{"compound": "AlInAs₂(112) [zincblende (110)] on a MgAl₂O₄(110) substrate", "method": "r2SCAN+rVV10 with HSE06 band edges", "barrier height for holes going from AlInAs₂ to MgAl₂O₄ [eV]": 3.86, "barrier height for electrons going from MgAl₂O₄ to AlInAs₂ [eV]": -2.01}
{"compound": "Au(110) covered by DyH₂(110), fit 4", "method": "r2SCAN+rVV10", "ideal work of separation [J m-2]": 2.19, "shortest interatomic distance across the interface [angstrom]": 2.71, "CPD [eV]": -3.28}
{"compound": "GaSb/In₀.₆₂₅Ga₀.₃₇₅As₀.₄₃₇₅Sb₀.₅₆₂₅ interface, pseudomorphic on GaSb(001)", "method": "HSE06 with spin–orbit coupling", "barrier height for electrons going from GaSb to In₀.₆₂₅Ga₀.₃₇₅As₀.₄₃₇₅Sb₀.₅₆₂₅ [eV]": -0.578, "barrier height for holes going from GaSb to In₀.₆₂₅Ga₀.₃₇₅As₀.₄₃₇₅Sb₀.₅₆₂₅ [eV]": 0.136, "calculated energy gap of GaSb [eV]": 0.589, "calculated energy gap of In₀.₆₂₅Ga₀.₃₇₅As₀.₄₃₇₅Sb₀.₅₆₂₅ [eV]": 0.147}
{"compound": "InGaN₂(100) [wurtzite (11-20)] covered by Co₃O₄(100)", "method": "r2SCAN+rVV10", "ideal work of separation [J m-2]": 3.08, "shortest interatomic distance across the interface [angstrom]": 1.86, "potential step due to the interface dipole [eV]": 0.283}
{"compound": "AgMn/a-HfO₂ interface", "method": "r2SCAN", "remark": "a learned potential made the glass", "separated-electrode WF [eV]": 3.99, "work of separation W_sep without relaxation [J m-2]": 0.584}
{"compound": "P-4m2 Ga2AsP(001) [zincblende (100)] on I41/a SrWO4(001)", "method": "r2SCAN+rVV10 with HSE06 band edges", "barrier height for holes going from Ga₂AsP to SrWO₄ [eV]": 4.49, "barrier height for electrons going from SrWO₄ to Ga₂AsP [eV]": 0.303}
{"compound": "Pm-3m AuZn(110) on P63/m PrBr3(10-10)", "method": "r2SCAN+rVV10", "shortest interatomic distance across the interface [angstrom]": 2.57, "potential step due to the interface dipole [eV]": 0.350}
{"compound": "cubic TaN(100) covered by TiO(201̄)", "method": "r2SCAN+rVV10", "ideal work of separation [J m-2]": 1.84, "shortest interatomic distance across the interface [angstrom]": 2.09, "CPD [eV]": -0.240}
{"compound": "β-AlIn0.25Ga0.75O3/β-Ga2O3 on β-Ga2O3(010)", "method": "a dielectric-dependent hybrid with spin–orbit coupling", "remark": "this method failed a lab check: barrier for holes", "barrier height for holes going from β-AlIn₀.₂₅Ga₀.₇₅O₃ to β-Ga₂O₃ [eV]": -0.0690}
{"compound": "TiAl(001) covered by Nb₆C₅(110)", "method": "r2SCAN+rVV10", "ideal work of separation [J m-2]": 4.83, "shortest interatomic distance across the interface [angstrom]": 2.04, "CPD [eV]": -1.06}
{"compound": "MgSiN₂(100) covered by MgAg(100)", "method": "r2SCAN+rVV10", "remark": "this method failed a lab check: work of separation", "ideal work of separation [J m-2]": 1.54}
{"compound": "Ca₄Sb₂O(001) covered by CsPbF₃(100)", "method": "r2SCAN+rVV10", "ideal work of separation [J m-2]": 0.826, "shortest interatomic distance across the interface [angstrom]": 2.29, "potential step due to the interface dipole [eV]": -2.93}
{"compound": "K₃As(101̄1) covered by BaSiO₃(001)", "method": "r2SCAN+rVV10", "ideal work of separation [J m-2]": 0.451, "shortest interatomic distance across the interface [angstrom]": 2.55, "potential step due to the interface dipole [eV]": 0.231}
{"compound": "bilayer NbSeS", "method": "r2SCAN+rVV10", "k_n [GPa/nm]": 85.8, "shear stiffness K_s [GPa/nm]": 25.7, "gap between the layers' outermost nuclei [angstrom]": 2.86}
{"compound": "Al₃Tl/a-HfSiO₄ interface", "method": "r2SCAN", "remark": "a learned potential made the glass", "separated-electrode WF [eV]": 3.93, "work of separation W_sep without relaxation [J m-2]": 0.835}
{"compound": "Ca₃VN₃(100) on a monoclinic BiVO₄(010) substrate", "method": "r2SCAN+rVV10 with HSE06 band edges", "barrier height for holes going from Ca₃VN₃ to BiVO₄ [eV]": 2.33, "barrier height for electrons going from BiVO₄ to Ca₃VN₃ [eV]": 1.10}